Calculated properties

When magnesium iron hexahydride (space group P-3m1) is calculated with r2SCAN, the crystallographic density D<sub>x</sub> is 2.32 g cm⁻³, the ΔE vs. competing phases is 129 meV/atom and the E<sub>coh</sub> is 2.65 eV atom⁻¹. In the lab, Mg2FeH6 (Fm-3m) shows a density of 2.74 g/cm³.

When BiIrRh<sub>3</sub>Sb<sub>3</sub> (space group Pm) is calculated with r2SCAN, the crystallographic density D<sub>x</sub> is 11.61 g cm⁻³, the ΔE vs. competing phases is 61 meV/atom, the E<sub>coh</sub> is 4.52 eV atom⁻¹ and the electronic density of states at the Fermi level N(E<sub>F</sub>) is 0.44 per eV per atom.

We ran r2SCAN+rVV10 on HgSe<sub>2</sub>Th (space group R-3m) and found that its crystallographic density D<sub>x</sub> is 7.09 g cm⁻³, its ΔE vs. competing phases is 191 meV/atom and its E<sub>coh</sub> is 4.46 eV atom⁻¹.

We ran r2SCAN on Mn<sub>3</sub>Ni<sub>2</sub>O<sub>8</sub> (space group C2/m) and found that its crystallographic density D<sub>x</sub> is 5.37 g cm⁻³, its ΔE vs. competing phases is 33 meV/atom and its E<sub>coh</sub> is 4.98 eV atom⁻¹.

When NaO<sub>6</sub>VW (space group Cm) is calculated with PBEsol, the crystallographic density D<sub>x</sub> is 5.05 g cm⁻³.

We ran r2SCAN on GdPt<sub>3</sub>Si (space group P4mm) and found that its crystallographic density D<sub>x</sub> is 14.33 g cm⁻³, its ΔE vs. competing phases is -45 meV/atom, its E<sub>coh</sub> is 6.29 eV atom⁻¹ and its electronic density of states at the Fermi level N(E<sub>F</sub>) is 0.49 per eV per atom.

We ran r2SCAN+rVV10 on Ac<sub>6</sub>I<sub>10</sub>Pt (space group P-1) and found that its crystallographic density D<sub>x</sub> is 6.06 g cm⁻³, its ΔE vs. competing phases is 38 meV/atom and its E<sub>coh</sub> is 4.16 eV atom⁻¹.

When As<sub>3</sub>RhRu<sub>2</sub>Ti<sub>3</sub> (space group Amm2) is calculated with r2SCAN, the crystallographic density D<sub>x</sub> is 8.31 g cm⁻³, the ΔE vs. competing phases is 47 meV/atom, the E<sub>coh</sub> is 5.34 eV atom⁻¹ and the electronic density of states at the Fermi level N(E<sub>F</sub>) is 0.45 per eV per atom.